rev-vdW-DF2//r2SCAN+rVV10 gives the etch step *WOF2 + *F → WOF3(g) (the W is an adatom, and takes F from the terrace) on W(110) with a terrace F density of 3.5 per nm² (1.13 nm² supercell) (remark: not checked against measurements; the open-shell product is less sure) an energy change of reaction through to fully separated products of 4.48 eV, a product desorption energy of 4.54 eV and a product desorption energy from the most stable adsorption geometry found of 4.68 eV. r2SCAN+rVV10 gives B-doped polar orthorhombic Hf0.5Zr0.5O2 (Pca2₁) with B on 6.25% of cation sites and charge-compensating vacancies on 1.56% of O sites (stress-free, Hf15Zr15B2O63 SQS supercell, one configuration) an average dynamical charge of B, Born (transverse) of 2.50 e, an average dynamical charge of Hf, Born (transverse) of 5.21 e, an average dynamical charge of Zr, Born (transverse) of 5.24 e and an average dynamical charge of O, Born (transverse) of -2.57 e. r2SCAN predicts that an O atom (bonded to 2 In and 1 Ga; 3.45 Å from the defect) at an O vacancy (charge 0; the missing O was bonded to 3 In and 1 Ga; nearest metals In at 2.0 Å, Ga at 2.0 Å, In at 2.2 Å, In at 2.5 Å and Zn at 3.5 Å) in a-InGaZnO4 (low density, 4.75 g/cc) (remark: not checked against measurements; a learned potential made the glass; with the core hole its sign may differ) has an initial-state oxygen 1s core-electron binding energy minus its mean value in the film without defects of -0.47 eV and an initial-state O 1s core-level binding energy shift relative to the same atom in the defect-free structure of -0.15 eV. DLPNO-CCSD(T)/CBS//B3LYP-D4 plus ωB97M-V/SMD solvation gives Si–Si bond rupture in aqueous medium with OH⁻ as the etching species (silicon represented by the cluster Si(OH)3–SiH2OH) (associative pathway, 3 additional explicit waters, etchant concentration 1 mol/L) (remark: this method missed its lab check) a ΔG‡(25 °C, largest rise from reactants or any earlier minimum) of 49.7 kJ mol⁻¹ and a decadic logarithm of the Eyring–Polanyi rate per bond in s⁻¹ at 25 °C with etchant at 1 mol dm⁻³ of 4.1. HSE06-D3(BJ)//r2SCAN+rVV10 gives the reaction C6H11O* + H2 → C6H12O + H* at a full inhibitor layer of 3-hexyne (bound by hexyne + H* → C6H11*; 2.8 per nm²) on Cu native-oxide surrogate, Cu2O(100) with 5.6 bridging OH per square nanometer (surface cell area 1.43 nm²) (remark: r2SCAN+rVV10 missed its lab check on layers' densities and losses) a reaction energy from the separated reactants to the separated products of 0.73 eV. ωB97M-V//ωB97X-D3(BJ) predicts that the gas-phase dissociation Ir(EtCp)(CO)⁻ → Ir(CO) + EtCp⁻ (remark: not checked against measurements) has a fragmentation energy at 0 K of 3.06 eV. rev-vdW-DF2 predicts that the step in which adsorbed H2O and adsorbed F react to give adsorbed HF and adsorbed OH on Mo(110) has a r(O···H) of the scissile bond in the transition structure of 3.01 Å, a H···F distance in the TS geometry (bond making) of 0.96 Å, a magnitude of the imaginary vibrational wavenumber at the saddle point, slab kept rigid of 161 1/cm, a net adsorbate charge at the transition state from Bader analysis of -0.70 e and a ZPE correction to the forward barrier of -0.07 eV. r2SCAN with HSE06 band edges gives a Sr_{Si} center in zinc-blende GeSi (remark: not converged with the cell's size) a zero-phonon line energy E_ZPL for capture of a hole by the defect with charge -1 of 0.66 eV. rev-vdW-DF2 predicts that the atomic H adsorbate on the Rh(111) slab (H coverage 14.2 atoms/nm² (8 per cell), most weakly bound adatom at its most stable site, the rest staying adsorbed) has a ν_min(H) (lowest of 3 modes, fixed host) of 809 1/cm, a vibrational wavenumber of H in the frozen host (intermediate mode of three) of 810 1/cm and a H local vibrational mode (LVM) frequency, highest of three, host frozen of 1142 1/cm. one-shot HSE06 on r2SCAN+rVV10 orbitals and geometries predicts that a free-standing (010) film of 6 cation layers cut from polar orthorhombic (Pca21) Hf0.5Zr0.5O2 (polar axis c, Hf and Zr in alternate planes, with 3 H2O taken up on each face per 27 Å² cell) (remark: not checked against measurements; some molecules are loosely bound and turn easily; sensitive to the arrangement of H; the k-mesh can miss a band edge) has a χ (bulk CBM, two-surface average) of 1.29 eV. transition-state theory on r2SCAN+rVV10 gives tetrakis(dimethylamido)hafnium adsorbed on a full inhibitor layer of dichlorodimethylsilane (bound by SiMe2Cl2 + H* → SiC2H6Cl* + HCl; 2.8 per nm²), less one molecule per cell, on a-SiO2 slab with 4.1 surface OH per nm² (surface cell area 1.45 nm²) (remark: not checked against measurements; one patch of a glass that a learned potential made; the slab has a lower form; with estimated vibrations) a kB T² d ln k_des/dT for molecular desorption at 250 °C of 0.70 eV, a log10 of the desorption prefactor of the molecularly adsorbed species in s⁻¹ at 250 °C of 19.1, a log10 of the first-order rate constant for molecular desorption in s⁻¹ at 150 °C of 10.7 and a log10 of the first-order rate constant for molecular desorption in s⁻¹ at 250 °C of 12.4. r2SCAN gives a Zn atom (neighbours O at 1.92, 1.94, 1.96 and 2.12 Å; H at 1.73 Å; nearest metal In at 2.93 Å; 1.73 Å from the defect) at interstitial H (charge 0; as H on metal; nearest metals Zn at 1.7 Å, In at 2.5 Å, Ga at 2.6 Å, In at 2.7 Å and In at 2.7 Å) in amorphous mixed oxide of indium, gallium and zinc in the atomic proportions 2:1:1 (remark: a learned potential made the glass; this form is never the stable one in HSE06) a site-projected s spin magnetisation (PAW sphere) of -0.016 electrons, an atomic p spin population (PAW sphere) of -0.009 electrons and a d spin density integrated over the atom's PAW sphere of 0.107 electrons. HSE06-D3(BJ)//r2SCAN+rVV10 gives the reaction [C11H19O2]* + Ru(EtCp)2 → EtCp* + [C11H19O2]Ru(EtCp) (Ru(EtCp)2 = bis(ethylcyclopentadienyl)ruthenium) at a full inhibitor layer of 2,2,6,6-tetramethyl-3,5-heptanedione (enol) (bound by Hthd + NH2* → C11H19O2* + NH3; 1.7 per nm²), less one molecule per cell, on a-Si3N4 with an areal density of 4.3 per nm² for NH2 and 4.3 per nm² for NH (surface cell area 1.16 nm²) (remark: not checked against measurements; from a constrained structure, not a true saddle; its edge-sharing tetrahedra may be unusually reactive; one patch of a glass that a learned potential made; the reference layer relaxed to a lower form; the slab has a lower form) a transition-state energy referenced to the reactants at infinite separation of 6.70 eV. r2SCAN + spin-orbit coupling + Boltzmann transport with a constant mean free path predicts that ZrCo2Si2 (I4/mmm) (r²SCAN geometry) (remark: the same calculation in r2SCAN missed its lab check) has an ordinary low-field Hall coefficient RH for B ∥ a at 295 K (negative for electrons) of 0.407 ×10⁻¹⁰ m³/C, a weak-field ordinary Hall constant at 295 K for a c-axis field (positive if hole-like) of -0.008 ×10⁻¹⁰ m³/C and an ordinary Hall effect (OHE) coefficient averaged over orientations at 295 K (weak field, negative for electrons) of 0.269 ×10⁻¹⁰ m³/C. PBE0-D3(BJ)/SMD//B3LYP-D4 with no outer waters predicts that the reaction [Au(H2O)4]³⁺ + C3H3N2⁻ ⇌ [Au(C3H4N2)(OH)(H2O)2]²⁺ + H2O in aqueous solution (ligand, in any protonation state: imidazole) (remark: the same calculation in ωB97M-V/SMD missed its lab check; the method's mean absolute error on like measurements is 8.8 log units) has a common logarithm of the equilibrium binding constant at 25 °C of 56.6. PBEsol predicts that a random distribution of O on the N sublattice of TaN (Fm-3m) (defect-to-lattice-site ratio 2.9:100, corresponding to 6% of the nitrogen positions) (remark: the perfect host distorts too; part may come from the host's own distortion) has an atomic RMSD from ideal lattice sites of 0.19 Å and a largest principal strain against the perfect crystal at equal volume (in any cell, uncertain by up to 2 points) of 3.0 %. scalar-relativistic r2SCAN gives a free pair of neutral magnesium and tin atoms (most stable electronic state found, E = 0 for the dissociated atoms) (remark: not checked against measurements) an energy relative to the separated atoms at R = 0.5 Å of 1144.4 eV, an energy relative to the separated atoms at R = 0.6 Å of 659.4 eV, an energy relative to the separated atoms at R = 0.7 Å of 409.1 eV, an energy relative to the separated atoms at R = 0.8 Å of 263.2 eV, an energy relative to the separated atoms at R = 0.9 Å of 165.6 eV and an energy relative to the separated atoms at R = 1 Å of 104.5 eV. r2SCAN gives an O atom (bonded to 1 In and 2 Ga at 1.82 to 2.24 Å) in amorphous mixed oxide of indium, gallium and zinc in the atomic proportions 4:2:3 (defect-free, melt-quenched sample 4) (remark: such values missed their lab check; a learned potential made the glass) a C_Q(¹⁷O) of 5.15 MHz and a quadrupolar asymmetry of 0.63. B2GP-PLYP-D3(BJ)//ωB97X-D3(BJ) gives the polar dissociation of an isolated SnCl2(OH2) molecule to SnCl(OH2)⁺ and Cl⁻ by electron impact (remark: not checked against measurements) an Eth (thermochemical, 0 K) of 6.88 eV. ωB97M-V//PBE0-D3(BJ) predicts that the gas-phase reaction CoF → Co + F (remark: unsure, as CCSD(T) disagrees; spin-contaminated) has a BDE at 298 K of 416.7 kJ mol⁻¹, a reaction free energy at 298 K and 1 bar of 385 kJ mol⁻¹, a reaction free energy at 500 K and 1 bar of 363 kJ mol⁻¹ and a reaction free energy at 700 K and 1 bar of 341 kJ mol⁻¹. PBE0-D3(BJ)/SMD//B3LYP-D4 gives Si–Ge bond oxidation by peracetic acid in water (Si(GeH3)2F–GeH3 cluster model of SiGe) (extra explicit H2O: 3, etchant: 1 mol/L, reaction type: multistep oxidation) (remark: this method missed its lab check; the change with temperature is unreliable; ωB97M-V's barriers for Ge and SiGe are far above those from measured etch rates) a decadic logarithm of the Eyring–Polanyi rate per bond in s⁻¹ at 80 °C with etchant at 1 mol dm⁻³ of 0.9. r2SCAN with a full core hole predicts that an O atom (neighbours Ga at 1.88 Å (which has 4 O), In at 2.09 Å (5 O), In at 2.18 Å (5 O), In at 2.58 Å (6 O); 2.48 Å from the defect) at an O vacancy (charge +2; the missing O was bonded to 3 In; nearest metals In at 2.3 Å, In at 2.3 Å, In at 2.5 Å, In at 3.1 Å and In at 3.2 Å) in amorphous mixed oxide of indium, gallium and zinc in the atomic proportions 10:1:1 (1 eV broadening applied, energy calibrant: measured ZnO peak) (remark: not checked against measurements; a learned potential made the glass) has an oxygen K-edge photoabsorption cross section at peak 1 of 3 of 0.90 Mb, a maximum cross-section σ_max of O K-edge absorption peak 2 of 3 of 0.89 Mb and a maximum cross-section of the 3rd of 3 peaks in the O K-edge absorption spectrum of 0.37 Mb. optB88-vdW//rev-vdW-DF2 predicts that Cp adsorbed on Al/Ni-terminated NiAl(110) precovered with 2.4 Ni(Cp) per nm² (supercell area of 1.64 nm²) (remark: the same calculation in rev-vdW-DF2 missed its lab check on clean surfaces) has a formation energy relative to CH4(g) and H2(g) of 5.95 eV. r2SCAN ΔSCF on r2SCAN+rVV10 geometries predicts that a surface Ir atom (bonded to 9 Ir, and to N of the adsorbate; 1.2 Å below the adsorbate-free surface's top heavy atom) beside intact adsorbed N2O on (2×2) phase of fcc-site O on Ir(111) at 1/4 ML coverage (coverage = 0.98/nm2) (remark: at best metastable, as a reacted form is lower) has a BE(Ir 4f7/2) relative to the Fermi edge with single-line experimental calibration of 60.64 eV, an Ir 4f7/2 BE shift from the substrate signal of -0.17 eV, an initial-state contribution to the substrate-referenced iridium 4f7/2 binding-energy shift of -0.27 eV and a core-hole screening contribution to the Ir 4f7/2 BE shift relative to the substrate signal of 0.10 eV. RPBE + dilute-defect thermodynamics predicts that a V_{Mo} center in Al5Mo (R-3c) (remark: the same calculation in r2SCAN missed its lab check on diffusion in compounds) has an effective defect formation energy E_f,eff from the local Arrhenius slope of concentration at 300 °C, stoichiometric compound of 1.00 eV, an apparent defect formation energy at 300 °C, 0.2 at.% excess Al of 0.35 eV and an apparent defect formation energy at 300 °C, 0.2 at.% excess Mo of 2.84 eV. r2SCAN predicts that an O atom (neighbours Ga at 1.82 Å (which has 4 O), Zn at 1.97 Å (3 O), Zn at 1.98 Å (4 O); 2.76 Å from the defect) at interstitial H (charge -1; as H on metal; nearest metals Zn at 1.7 Å, Zn at 1.9 Å, Ga at 2.4 Å, Ga at 3.2 Å and Zn at 3.3 Å) in amorphous Ga-Zn oxide (Ga:Zn = 1:1) (remark: such values missed their lab check; a learned potential made the glass; usually not the lowest form at this charge) has a C_Q(¹⁷O) of 3.96 MHz and a quadrupolar asymmetry of 0.43. HSE06 gives a Ru_{Ge} center in rhombohedral GeTe (remark: this method missed its lab check) a most positive stable charge of 0.00 e. PBE0-D3(BJ)//ωB97X-D3(BJ) predicts that the gas-phase bond fission of NiCl2 yielding NiCl + Cl (remark: not checked against measurements) has a bond dissociation energy (BDE) at 0 K of 3.90 eV. r2SCAN+rVV10 predicts that a neutral As atom on Si's site in clean antimony-terminated silicon (001) surface, 2×1 (2.36 nm² supercell) (remark: this method missed its lab check) has an E_seg(9→2), negative = favourable of -0.04 eV, a segregation energy from the ninth to the third atomic layer (between the dimer rows), negative if favourable of 0.13 eV, an E(layer 4, between dimer rows) − E(layer 9) of 0.08 eV, a layer-9-to-layer-4 segregation energy, beneath-dimer-row position, negative values favour segregation of 0.00 eV and a segregation energy from layer 9 to layer 6, negative if favorable of -0.01 eV. rev-vdW-DF2 predicts that the C_Si defect 1.9 Å beneath the Co/Si-terminated (110) surface of CoSi2 has a C z-coordinate relative to the top atoms of the clean slab (positive towards vacuum) of -2.43 Å, a C off-centering distance of 0.67 Å, a C–Co NN distance of 1.85 Å, a Bader effective charge of C of -0.77 e and a maximal displacement magnitude among host atoms of 1.10 Å. transition-state theory on rev-vdW-DF2//r2SCAN+rVV10 (no better than guessing on published processes) gives the initial uptake of SiH4 with no inhibitor on Si(110), with one H on each top Si atom versus amorphous SiO2 with 4.1 OH per nm² (precursor at 10 Pa) (remark: this method missed its lab check on sticking probabilities; first steps on ideal surfaces, not a film's selectivity; one patch of a glass that a learned potential made; the slab has a lower form; this approach missed its lab check on selectivity; uptake on H-terminated Si(110) may be too low) a log10 of the uptake rate on H-terminated Si(110) over that on SiO2 (400 °C) of -7.9, a log10 of the uptake rate on H-terminated Si(110) over that on SiO2 (500 °C) of -6.6 and a log10 of the uptake rate on H-terminated Si(110) over that on SiO2 (600 °C) of -5.7. RPBE gives a single Ru adatom on bare TaC(100) (remark: the same calculation in r2SCAN+rVV10 missed its lab check on metal adatoms) an adsorption energy relative to the free atom (negative = bound) of -4.196 eV.